Compound  Space group  Case  Theory  Result
orthorhombic MgZn2O3  #44  +1.6% biaxial strain in the (001) plane, other dimensions held  rigid-ion Morse (force field)  total energy per atom referenced to zero strain 5.252 meV atom⁻¹; ⟨σ∥⟩ (tension positive) 4.282 GPa
monoclinic ordered TiTa0.5Nb1.5N3  #8  +2.4% biaxial strain in the (100) plane  PET-OMat-S (machine-learned potential)  total energy per atom referenced to zero strain 18.82 meV atom⁻¹; ⟨σ∥⟩ (tension positive) 10.46 GPa
orthorhombic ordered InAs0.75Sb0.25  #38  -3% biaxial strain in the (001) plane  PET-OMat-S (machine-learned potential)  total energy per atom referenced to zero strain 11.37 meV atom⁻¹; ⟨σ∥⟩ (tension positive) -1.988 GPa
orthorhombic ordered Ba0.5Sr0.5ZrO3  #25  -1% uniaxial strain along [100]  PET-OMat-S (machine-learned potential)  total energy per atom referenced to zero strain 1.210 meV atom⁻¹; σ_uniaxial (tensile > 0) -2.596 GPa
rhombohedral InAlO3  #155  -0.75% biaxial strain in the (11-20) plane  MACE-MPA-0 (machine-learned potential)  total energy per atom referenced to zero strain 1.169 meV atom⁻¹; ⟨σ∥⟩ (tension positive) -2.351 GPa
tetragonal ordered ZnGe0.25Si0.75N2  #81  +1.6% biaxial strain in the (110) plane, other dimensions held  DFT-LDA  total energy per atom referenced to zero strain 8.108 meV atom⁻¹; ⟨σ∥⟩ (tension positive) 7.891 GPa
zinc-blende ZnS  -  +1% biaxial strain in the (001) plane, other dimensions held  DFT (PBEsol)  total energy per atom referenced to zero strain 1.513 meV atom⁻¹; ⟨σ∥⟩ (tension positive) 1.659 GPa
ErZn5  P6/mmm  -1% uniaxial strain along [0001]  MACE-MPA-0 (machine-learned potential)  total energy per atom referenced to zero strain 0.744 meV atom⁻¹; σ_uniaxial (tensile > 0) -1.440 GPa
monoclinic Ge4Si5C5  #8  -2.4% uniaxial strain along [100]  PET-OMat-S (machine-learned potential)  total energy per atom referenced to zero strain 3.540 meV atom⁻¹; σ_uniaxial (tensile > 0) -3.495 GPa
In2SeS  Pm  -1% uniaxial strain along [100]  MACE-MPA-0+D3(BJ) (machine-learned potential)  total energy per atom referenced to zero strain 0.567 meV atom⁻¹; σ_uniaxial (tensile > 0) -0.633 GPa
Hg2SSe  P3m1  -3% biaxial strain in the (0001) plane, other dimensions held  DFT (PBE)  total energy per atom referenced to zero strain 18.22 meV atom⁻¹; ⟨σ∥⟩ (tension positive) -3.550 GPa
monoclinic ordered CdS0.25Se0.5Te0.25  #6  +0.75% biaxial strain in the (010) plane  Stillinger-Weber (force field)  total energy per atom referenced to zero strain 1.000 meV atom⁻¹; ⟨σ∥⟩ (tension positive) 0.753 GPa
tetragonal ordered Ba0.5Ca0.5TiO3  #123  +1.5% biaxial strain in the (001) plane, other dimensions held  DFT (PBEsol)  total energy per atom referenced to zero strain 6.673 meV atom⁻¹; ⟨σ∥⟩ (tension positive) 6.120 GPa
cubic perovskite strontium stannate  -  +1% uniaxial strain along [111]  rigid-ion Morse (force field)  total energy per atom referenced to zero strain 0.931 meV atom⁻¹; σ_uniaxial (tensile > 0) 2.214 GPa
Cu6Sn5  C2/c  +1.5% biaxial strain in the (001) plane  MACE-MPA-0 (machine-learned potential)  total energy per atom referenced to zero strain 2.769 meV atom⁻¹; ⟨σ∥⟩ (tension positive) 1.575 GPa
W4Se5Te3  P3m1  -1.5% uniaxial strain along [1-100], other dimensions held  SevenNet-0+D3(BJ) (machine-learned potential)  total energy per atom referenced to zero strain 1.972 meV atom⁻¹; σ_uniaxial (tensile > 0) -1.970 GPa
monoclinic Y3AlO6  #8  +0.75% shear strain between [100] and [010]  DFT (PBE)  total energy per atom referenced to zero strain 0.232 meV atom⁻¹; shear stress σs 0.712 GPa
C54 titanium disilicide  #70  -0.8% biaxial strain in the (010) plane  PET-MAD-S 1.6 (machine-learned potential)  total energy per atom referenced to zero strain 2.261 meV atom⁻¹; ⟨σ∥⟩ (tension positive) -3.383 GPa
hexagonal ordered Zr0.5Ti0.5N  #187  -0.75% biaxial strain in the (0001) plane  PET-OMAD-S (machine-learned potential)  total energy per atom referenced to zero strain 2.072 meV atom⁻¹; ⟨σ∥⟩ (tension positive) -4.240 GPa
cubic HfTa3C4  #221  +3% biaxial strain in the (111) plane  SevenNet-0 (machine-learned potential)  total energy per atom referenced to zero strain 26.05 meV atom⁻¹; ⟨σ∥⟩ (tension positive) 12.03 GPa
orthorhombic Sr3Zr2TiO9  #65  +1.5% shear strain between [010] and [100]  rigid-ion Morse (force field)  total energy per atom referenced to zero strain 0.997 meV atom⁻¹; shear stress σs 1.566 GPa
rock-salt yttrium nitride  -  -0.8% biaxial strain in the (001) plane  PET-OMat-S (machine-learned potential)  total energy per atom referenced to zero strain 2.066 meV atom⁻¹; ⟨σ∥⟩ (tension positive) -2.855 GPa
SnSSe  P21/m  +1.6% biaxial strain in the (100) plane  rVV10  total energy per atom referenced to zero strain 4.191 meV atom⁻¹; ⟨σ∥⟩ (tension positive) 1.619 GPa
orthorhombic Ti2NbVO8  #47  +2% biaxial strain in the (100) plane, other dimensions held  SevenNet-0 (machine-learned potential)  total energy per atom referenced to zero strain 10.56 meV atom⁻¹; ⟨σ∥⟩ (tension positive) 7.205 GPa